{"compound": "WC-type MoP(10-10)/tetragonal Pb2ZrTiO6(100) [perovskite (110)] interface", "method": "r2SCAN+rVV10 with HSE06 band edges", "remark": "this method failed a lab check: a barrier's change between two metals on one substrate", "Schottky barrier Φp [eV]": 2.80}
{"compound": "crystalline W3Y on ZrO2, with 4.5 O/nm² at the interface", "method": "r2SCAN with HSE06 band edges", "remark": "a learned potential made the glass; doubtful", "Schottky barrier Φp [eV]": 4.179}
{"compound": "crystalline CuW on HfSiO4", "method": "r2SCAN with HSE06 band edges", "remark": "a learned potential made the glass; doubtful", "Schottky barrier Φp [eV]": 4.259}
{"compound": "crystalline NbTaN2 on HfO2", "method": "r2SCAN with HSE06 band edges", "remark": "a learned potential made the glass; doubtful", "Schottky barrier Φp [eV]": 4.262}
{"compound": "Ti0.9Be0.1O1.9 gate dielectric on GaN", "method": "r2SCAN with hybrid band edges", "remark": "a learned potential made the glass", "VBO (barrier for holes from the semiconductor into the insulator) [eV]": 0.962}
{"compound": "Bi3Ta on ZrO2", "method": "r2SCAN with HSE06 band edges", "remark": "a learned potential made the glass; doubtful", "Schottky barrier Φp [eV]": 3.745}
{"compound": "crystalline TaC on HfSiO4", "method": "r2SCAN with HSE06 band edges", "remark": "a learned potential made the glass; doubtful", "Schottky barrier Φp [eV]": 4.295}
{"compound": "crystalline Hf3ZrN4 on HfSiO4, with 7 O/nm² at the interface", "method": "r2SCAN with HSE06 band edges", "remark": "a learned potential made the glass; doubtful", "Schottky barrier Φp [eV]": 4.299}
{"compound": "Hf0.7Nb0.3O1.56N0.39 gate dielectric on GaN", "method": "r2SCAN with hybrid band edges", "remark": "a learned potential made the glass", "VBO (barrier for holes from the semiconductor into the insulator) [eV]": 0.173}
{"compound": "Hf0.2Zr0.8O2 gate dielectric on 4H-SiC", "method": "r2SCAN with hybrid band edges", "remark": "a learned potential made the glass", "VBO (barrier for holes from the semiconductor into the insulator) [eV]": 2.055}
{"compound": "crystalline ScTaN2 on amorphous HfO2 with 7 O/nm² between them", "method": "r2SCAN with HSE06 band edges", "remark": "a learned potential made the glass; doubtful", "Schottky barrier Φp [eV]": 3.27}
{"compound": "amorphous SiO2 on GaN", "method": "r2SCAN with hybrid band edges", "remark": "a learned potential made the glass", "VBO (barrier for holes from the semiconductor into the insulator) [eV]": 2.934, "expt.": "the interface of GaN with SiO2: valence band offset 2.4 eV (GaN's edge is the higher, ALD film, XPS)"}
{"compound": "crystalline MoZrN2 on HfO2, with 2 O/nm² at the interface", "method": "r2SCAN with HSE06 band edges", "remark": "a learned potential made the glass; doubtful", "Schottky barrier Φp [eV]": 3.69}
{"compound": "crystalline Hf3MoN4 on ZrO2, with 7 O/nm² at the interface", "method": "r2SCAN with HSE06 band edges", "remark": "a learned potential made the glass; doubtful", "Schottky barrier Φp [eV]": 3.198}
{"compound": "RhSc on HfO2", "method": "r2SCAN with HSE06 band edges", "remark": "a learned potential made the glass; doubtful", "Schottky barrier Φp [eV]": 4.177}
{"compound": "crystalline Au on Al2O3, with 2 O/nm² at the interface", "method": "r2SCAN with HSE06 band edges", "remark": "a learned potential made the glass; doubtful", "Schottky barrier Φp [eV]": 2.452}
{"compound": "crystalline AlW on ZrO2, with 2 O/nm² at the interface", "method": "r2SCAN with HSE06 band edges", "remark": "a learned potential made the glass; doubtful", "Schottky barrier Φp [eV]": 4.063}
{"compound": "SiTiO4 gate dielectric on 4H-SiC", "method": "r2SCAN with hybrid band edges", "remark": "a learned potential made the glass", "VBO (barrier for holes from the semiconductor into the insulator) [eV]": 2.655}
{"compound": "crystalline Zr3Ag on Al2O3", "method": "r2SCAN with HSE06 band edges", "remark": "a learned potential made the glass; doubtful", "Schottky barrier Φp [eV]": 4.786}
{"compound": "LuRh on Al2O3", "method": "r2SCAN with HSE06 band edges", "remark": "a learned potential made the glass; doubtful", "Schottky barrier Φp [eV]": 4.688}
{"compound": "Y3Cd on ZrO2", "method": "r2SCAN with HSE06 band edges", "remark": "a learned potential made the glass; doubtful", "Schottky barrier Φp [eV]": 4.288}
{"compound": "crystalline Ti3NbC4 on amorphous ZrO2", "method": "r2SCAN with HSE06 band edges", "remark": "a learned potential made the glass; doubtful", "Schottky barrier Φp [eV]": 3.589}
{"compound": "Ga0.8In0.2O1.29N0.14 gate dielectric on 4H-SiC", "method": "r2SCAN with hybrid band edges", "remark": "a learned potential made the glass", "VBO (barrier for holes from the semiconductor into the insulator) [eV]": 2.193}
{"compound": "crystalline WN on HfSiO4, with 2 O/nm² at the interface", "method": "r2SCAN with HSE06 band edges", "remark": "a learned potential made the glass; doubtful", "Schottky barrier Φp [eV]": 4.127}